compound, system, method, remark, energy change on adsorption of the intact molecule (negative if bound) [eV]
amorphous SiO2 with 4.1 OH per nm², "tetraisopropoxohafnium adsorbed on a full inhibitor layer of (dimethylamino)trimethylsilane (bound by SiMe3(NMe2) + H* → SiC3H9* + C2H7N; 2.8 per nm²), less one molecule per cell,, 1.45 nm² cell", rev-vdW-DF2//r2SCAN+rVV10, not checked against measurements; crowded by its periodic images; one patch of a glass that a learned potential made; the slab has a lower form, -0.80
bare Ru(0001), "MoCl5 adsorbed on a full inhibitor layer of (dimethylamino)trimethylsilane (bound by SiMe3(NMe2) → SiC5H14N* + ½ H2; 1.9 per nm²), 1.57 nm² cell", r2SCAN+rVV10, "not checked against measurements; the inhibitors move aside, over an unknown barrier", -5.16